VFe (space group I4/mcm) was studied in DFT (r2SCAN), where its largest atomic magnetic moment equals 2.30 μB, its spontaneous magnetization equals 0.00 T, its magnitude of the spin polarization at the Fermi level equals 0.00 % and its energy of the lowest non-ferromagnetic order relative to the ferromagnetic state equals -10 meV per magnetic atom. As measured, VFe (CuZn type, Pm-3m) has a saturation moment per atom of 0.49 μB (0 K, ordered state). As measured, VFe (Pm-3m) has an ordered moment of 0.91 μB (for Fe, ordered alloy, average Fe moment).
Within r2SCAN+rVV10, TiMnRuGa (space group F4̄3m, cubic) is found to have a largest atomic magnetic moment of 3.26 μB, a spontaneous magnetization of 0.00 T, a magnitude of the spin polarization at the Fermi level of 0.00 % and an energy of the lowest non-ferromagnetic order relative to the ferromagnetic state of -39 meV per magnetic atom.
Within r2SCANh, MnRuIrBe (space group P4mm, tetragonal) (remark: the magnetic order is undecided) is found to have a largest atomic magnetic moment of 3.63 μB, a spontaneous magnetization of 0.63 T and an energy of the lowest non-ferromagnetic order relative to the ferromagnetic state of 13 meV per magnetic atom.
Within DFT (r2SCAN), Sc6Ge (space group Amm2) (remark: the magnetic order is undecided) is found to have a largest atomic magnetic moment of 0.09 μB, a spontaneous magnetization of 0.00 T, a magnitude of the spin polarization at the Fermi level of 0.00 % and an energy of the lowest non-ferromagnetic order relative to the ferromagnetic state of -1 meV per magnetic atom.
Within r2SCAN+rVV10, Bi₂SbTe₅ (space group R3̄m, rhombohedral) (remark: the magnetic order is undecided) is found to have a largest atomic magnetic moment of 0.73 μB, a spontaneous magnetization of 0.04 T, a magnitude of the spin polarization at the Fermi level of 45 % and an energy of the lowest non-ferromagnetic order relative to the ferromagnetic state of 0.0 meV per magnetic atom.
Within r2SCAN+rVV10, BiPa₂S₆ (space group C2/m, monoclinic) (remark: the magnetic order is undecided) is found to have a largest atomic magnetic moment of 0.45 μB, a spontaneous magnetization of 0.06 T, a magnitude of the spin polarization at the Fermi level of 100 % and an energy of the lowest non-ferromagnetic order relative to the ferromagnetic state of 0.0 meV per magnetic atom.
NiCr2GeO6 (space group R3) was studied in r2SCAN+U, where its largest atomic magnetic moment equals 2.39 μB, its spontaneous magnetization equals 0.24 T and its energy of the lowest non-ferromagnetic order relative to the ferromagnetic state equals -41 meV per magnetic atom.
CuIrO₂ (space group C2/m, monoclinic) was studied in DFT (r2SCAN), where its largest atomic magnetic moment equals 0.49 μB, its spontaneous magnetization equals 0.03 T, its magnitude of the spin polarization at the Fermi level equals 5 % and its energy of the lowest non-ferromagnetic order relative to the ferromagnetic state equals -33 meV per magnetic atom.
Ba2CaY2C3 (space group C2/m) was studied in DFT (r2SCAN), where its largest atomic magnetic moment equals 0.21 μB, its spontaneous magnetization equals 0.00 T, its magnitude of the spin polarization at the Fermi level equals 0.00 % and its energy of the lowest non-ferromagnetic order relative to the ferromagnetic state equals -4 meV per magnetic atom.
ErCoGe (space group P6₃mc, hexagonal) was studied in DFT (r2SCAN) (remark: 4f moments left out), where its largest atomic magnetic moment equals 1.59 μB, its spontaneous magnetization equals 0.00 T, its magnitude of the spin polarization at the Fermi level equals 0.00 % and its energy of the lowest non-ferromagnetic order relative to the ferromagnetic state equals -50 meV per magnetic atom.
Within r2SCAN+U, Cu2MnSiO4 (space group I-42m) (remark: the magnetic order is undecided) is found to have a largest atomic magnetic moment of 4.10 μB, a spontaneous magnetization of 0.63 T and an energy of the lowest non-ferromagnetic order relative to the ferromagnetic state of 0.0 meV per magnetic atom.
CuPd₂F₆ (space group C2/m, monoclinic) was studied in DFT (r2SCAN), where its largest atomic magnetic moment equals 1.40 μB, its spontaneous magnetization equals 0.00 T and its energy of the lowest non-ferromagnetic order relative to the ferromagnetic state equals -4 meV per magnetic atom.